Simulation summary

According to rev-vdW-DF2, the net deposition reaction Mo(PF$_{3}$)$_{6}$(g) + 8/3 SiH$_{3}$Cl(g) = MoSi$_{2}$(s) + 2/3 SiCl$_{4}$(g) + 6 PF$_{3}$(g) + 4 H$_{2}$(g) (remark: this method missed its lab check, putting depositions too far uphill) has a ΔE$_{elec}$ of reaction of 1.15 eV, a ΔG$_{rxn}$ (200 °C, each gas at 1 bar) of -4.14 eV, a ΔG$_{rxn}$ (300 °C, each gas at 1 bar) of -5.12 eV and a ΔG$_{rxn}$ (400 °C, each gas at 1 bar) of -6.10 eV. According to optB88-vdW//rev-vdW-DF2, the reaction Ni(tmeda)Cl2(g) + 1/3 (CH3)2NNH2(g) → Ni(s) + tmeda(g) + 2/3 HCN(g) + 2 HCl(g) (tmeda: tetramethylethylenediamine) (remark: this method missed its lab check, putting depositions too far uphill) has a ΔE$_{elec}$ of reaction of 1.77 eV, a ΔG$_{rxn}$ (200 °C, each gas at 1 bar) of -0.35 eV, a ΔG$_{rxn}$ (300 °C, each gas at 1 bar) of -0.72 eV and a ΔG$_{rxn}$ (400 °C, each gas at 1 bar) of -1.09 eV. At the rev-vdW-DF2 level, the deposition of ZrSi$_{2}$(s) from ZrI$_{4}$(g) and 8 SiH$_{3}$Cl(g), releasing 4 SiCl$_{2}$(g), 2 SiI$_{2}$(g) and 12 H$_{2}$(g) (remark: this method missed its lab check, putting depositions too far uphill) shows a ΔE$_{elec}$ of reaction of 7.71 eV, a ΔG$_{rxn}$ (200 °C, each gas at 1 bar) of 1.85 eV, a ΔG$_{rxn}$ (300 °C, each gas at 1 bar) of 0.77 eV and a ΔG$_{rxn}$ (400 °C, each gas at 1 bar) of -0.33 eV. According to rev-vdW-DF2, the reaction Ti(CH3)2Cp2(g) + 2 SiHCl3(g) + 18 H2(g) → TiSi2(s) + 12 CH4(g) + 6 HCl(g) (remark: this method missed its lab check, putting depositions too far uphill) has a ΔE$_{elec}$ of reaction of -8.70 eV, a ΔG$_{rxn}$ (200 °C, each gas at 1 bar) of -5.39 eV, a ΔG$_{rxn}$ (300 °C, each gas at 1 bar) of -5.20 eV and a ΔG$_{rxn}$ (400 °C, each gas at 1 bar) of -4.94 eV. According to RPBE//rev-vdW-DF2, the reaction 2 Ni(EtCp)2(g) + 3 Al(C2H5)3(g) → Ni2Al3(s) + 4 cyclo[C(CHCH3)CHCHCHCH](g) + 9 C2H4(g) + 13/2 H2(g) (remark: this method missed its lab check, putting depositions too far uphill) has a ΔE$_{elec}$ of reaction of 6.09 eV, a ΔG$_{rxn}$ (200 °C, each gas at 1 bar) of -4.84 eV, a ΔG$_{rxn}$ (300 °C, each gas at 1 bar) of -6.74 eV and a ΔG$_{rxn}$ (400 °C, each gas at 1 bar) of -8.62 eV. At the r2SCAN+rVV10//rev-vdW-DF2 level, the reaction Mo((CH3)3CN)2(N(CH3)2)2(g) → Mo(s) + 4/3 (CH3)3CNH2(g) + 2/3 CH3C(CH2)CH3(g) + 2 CH3NCH2(g) + 1/3 N2(g) (remark: this method missed its lab check, putting depositions too far uphill) shows a ΔE$_{elec}$ of reaction of 2.02 eV, a ΔG$_{rxn}$ (200 °C, each gas at 1 bar) of -0.68 eV, a ΔG$_{rxn}$ (300 °C, each gas at 1 bar) of -1.19 eV and a ΔG$_{rxn}$ (400 °C, each gas at 1 bar) of -1.70 eV. At the r2SCAN+rVV10//rev-vdW-DF2 level, the reaction WCl5(g) + 5/2 H2O(g) → W(s) + 5/4 O2(g) + 5 HCl(g) (remark: this method missed its lab check, putting depositions too far uphill) shows a ΔE$_{elec}$ of reaction of 6.97 eV, a ΔG$_{rxn}$ (200 °C, each gas at 1 bar) of 4.87 eV, a ΔG$_{rxn}$ (300 °C, each gas at 1 bar) of 4.54 eV and a ΔG$_{rxn}$ (400 °C, each gas at 1 bar) of 4.20 eV. At the RPBE//rev-vdW-DF2 level, the reaction 1/2 [Cu(Me-amd)]2(g) → Cu(s) + CH3NCCH2(g) + HCN(g) + 3/2 H2(g) (Me-amd: N,N'-dimethylacetamidinate) (remark: this method missed its lab check, putting depositions too far uphill) shows a ΔE$_{elec}$ of reaction of 2.56 eV, a ΔG$_{rxn}$ (200 °C, each gas at 1 bar) of -0.11 eV, a ΔG$_{rxn}$ (300 °C, each gas at 1 bar) of -0.56 eV and a ΔG$_{rxn}$ (400 °C, each gas at 1 bar) of -1.02 eV. According to r2SCAN+rVV10//rev-vdW-DF2, the reaction 1/2 Co2(CO)8(g) + 2 O2(g) → Co(s) + 4 CO2(g) (remark: this method missed its lab check, putting depositions too far uphill) has a ΔE$_{elec}$ of reaction of -9.73 eV, a ΔG$_{rxn}$ (200 °C, each gas at 1 bar) of -10.33 eV, a ΔG$_{rxn}$ (300 °C, each gas at 1 bar) of -10.47 eV and a ΔG$_{rxn}$ (400 °C, each gas at 1 bar) of -10.61 eV. According to RPBE//rev-vdW-DF2, the reaction HfCp2Cl2(g) + 11/3 SiH2Cl2(g) → HfSi(s) + 5/3 CpH(g) + 5/3 SiHCl3(g) + SiCl2(g) + 5/6 C2H4(g) + 7/3 HCl(g) (remark: this method missed its lab check, putting depositions too far uphill) has a ΔE$_{elec}$ of reaction of 4.39 eV, a ΔG$_{rxn}$ (200 °C, each gas at 1 bar) of 2.42 eV, a ΔG$_{rxn}$ (300 °C, each gas at 1 bar) of 2.01 eV and a ΔG$_{rxn}$ (400 °C, each gas at 1 bar) of 1.61 eV. At the optB88-vdW//rev-vdW-DF2 level, the reaction Co(CH2CHCH2)(CO)3(g) + 2 SiH3CH3(g) → CoSi2(s) + 5/2 C2H4(g) + 3 CO(g) + 7/2 H2(g) (remark: this method missed its lab check, putting depositions too far uphill) shows a ΔE$_{elec}$ of reaction of 3.00 eV, a ΔG$_{rxn}$ (200 °C, each gas at 1 bar) of -1.04 eV, a ΔG$_{rxn}$ (300 °C, each gas at 1 bar) of -1.79 eV and a ΔG$_{rxn}$ (400 °C, each gas at 1 bar) of -2.53 eV.